DFT results

Within r2SCAN-D4/SMD//B3LYP-D4, aqueous-phase HF2⁻ attack cleaving the Hf–N linkage of the HfF3-NHHf(OH)3 cluster representing an oxidized hafnium nitride surface (1 M etchant, 3 more waters treated explicitly, bond from the metal to the incoming group forms first) (remark: this method missed its lab check; includes the metal's uptake of water; the metal may hold too few waters; forms with a further bridge, which can be much lower, were left out) is found to have a Gibbs energy of the product complex relative to the separated reactants (25 °C) of -329.9 kJ/mol. F⁻ attack on a WO2(OH)-OWO2OH cluster representing WO3 with W–O bond rupture in aqueous medium (1 M etchant, 4 more waters treated explicitly, bond from the metal to the incoming group forms first) was studied in ωB97M-V/SMD//B3LYP-D4 (remark: this method missed its lab check; includes the metal's uptake of water; the metal may hold too few waters; forms with a further bridge, which can be much lower, were left out), where its Gibbs energy of the product complex relative to the separated reactants (25 °C) equals -62.1 kJ/mol. the SiF3-OSi(CH3)3 cluster (model of a silylated oxide or low-k film) undergoing Si-O bond scission by water in aqueous solution (associative reaction in pure water with 3 more waters included explicitly) was studied in ωB97M-V/C-PCM//B3LYP-D4 (remark: this method missed its lab check), where its Gibbs energy of the product complex relative to the separated reactants (25 °C) equals 40.3 kJ/mol. Within ωB97M-V/C-PCM//B3LYP-D4, H3O⁺-assisted cleavage of the Ga–O bond by HF in water for the Ga(OH)F(H2O)-OGa(OH)2(H2O) cluster model of Ga2O3 (extra explicit H2O: 3, etchant: 1 mol/L, preassociated, pathway: metal binds incoming ligand first) (remark: this method missed its lab check; includes the metal's uptake of water; the metal may hold too few waters; forms with a further bridge, which can be much lower, were left out) is found to have a Gibbs energy of the product complex relative to the separated reactants (25 °C) of -70.7 kJ/mol. the aqueous oxidation of the Si-Ge bond of SiH(GeH3)(OH)-GeH3 (a cluster model of SiGe) by H2SO5 (3 further explicit waters, etchant at 1 mol/L, its parts already together, multistep oxidation) was studied in LC-ωPBE-D3(BJ)/SMD//B3LYP-D4 (remark: this method missed its lab check), where its Gibbs energy of the product complex relative to the separated reactants (25 °C) equals -448.2 kJ/mol. Within ωB97M-V/C-PCM//B3LYP-D4, the wet-etch step in which aqueous HF2⁻ breaks the Ti-O bond of the TiO2 cluster model Ti(OH)3-OTi(OH)3 (1 further explicit water, etchant at 1 M, pathway in which the metal is attacked first by the new group) (remark: this method missed its lab check; includes the metal's uptake of water; the metal may hold too few waters; with so few waters the separated reactants lie too high, so the etchant seems too reactive; forms with a further bridge, which can be much lower, were left out) is found to have a Gibbs energy of the product complex relative to the separated reactants (25 °C) of -40.5 kJ/mol. the aqueous cleavage of the In-P bond of In(OH)2(H2O)-PH2 (a cluster model of InP) by HF (2 further explicit waters, etchant at 1 mol/L, a path on which the metal first binds the new group) was studied in ωB97M-V/SMD//B3LYP-D4 (remark: this method missed its lab check; includes the metal's uptake of water; the metal may hold too few waters), where its Gibbs energy of the product complex relative to the separated reactants (25 °C) equals 2.1 kJ/mol. the aqueous cleavage of the B-N bond of B(NH2)2-NHB(NH2)2 (a cluster model of boron nitride) by HF (3 further explicit waters, etchant at 1 mol/L, associative path) was studied in ωB97M-V/SMD//B3LYP-D4 (remark: this method missed its lab check), where its Gibbs energy of the product complex relative to the separated reactants (25 °C) equals -45.9 kJ/mol. Within ωB97M-V/SMD//B3LYP-D4, the wet-etch step in which aqueous HF2⁻ breaks the Si-O bond of the SiO2 cluster model SiF3-OSi(OH)3 (plus 4 explicit H2O, etchant conc. 1 M, proceeding associatively) (remark: this method missed its lab check) is found to have a Gibbs energy of the product complex relative to the separated reactants (25 °C) of -57.5 kJ/mol. Within ωB97M-V/SMD//B3LYP-D4, the Si-Si bond-breaking attack of HF2⁻(aq) on the Si(OH)3-SiH(SiH3)2 cluster model of silicon (plus 3 explicit H2O, etchant conc. 1 M, proceeding associatively) (remark: this method missed its lab check) is found to have a Gibbs energy of the product complex relative to the separated reactants (25 °C) of -101.8 kJ/mol. Within LC-ωPBE-D3(BJ)/SMD//B3LYP-D4, aqueous Si-Si bond cleavage of Si(OH)2-Si by HF2⁻ plus NH4⁺, ten-atom silicon cage capped with H, edge site, as on the (100) face (cluster model) (associative reaction path, 1 M etchant as a preformed complex, 3 added explicit waters) (remark: this method missed its lab check) is found to have a Gibbs energy of the product complex relative to the separated reactants (25 °C) of -66.3 kJ/mol. Within r2SCAN-D4/SMD//B3LYP-D4, the cleavage of the Si–O bond by H3PO4 in water for the Si(OSiH3)F2-OSiH3 cluster model of SiO2 (plus 6 explicit H2O, etchant conc. 1 M, proceeding associatively) (remark: this method missed its lab check) is found to have a Gibbs energy of the product complex relative to the separated reactants (25 °C) of 40.1 kJ/mol. aqueous H2O2 oxidation, with HCl participating, of the Ge–Si bond in a cluster mimicking SiGe (GeH(SiH3)(OH)-SiH3) (3 more explicit waters, c(etchant) = 1 mol/L, etchant preassembled, oxidation in multiple steps) was studied in ωB97M-V/C-PCM//B3LYP-D4 (remark: this method missed its lab check), where its Gibbs energy of the product complex relative to the separated reactants (25 °C) equals -451.2 kJ/mol. the aqueous cleavage of the Si-B bond of Si(OH)3-BH3⁻ (a cluster model of boron-doped silicon) by F⁻ (1 M etchant, +3 explicit H2O, dissociative route) was studied in ωB97M-V/C-PCM//B3LYP-D4 (remark: this method missed its lab check; continuum solvation is poor at so high a charge), where its Gibbs energy of the product complex relative to the separated reactants (25 °C) equals -76.1 kJ/mol.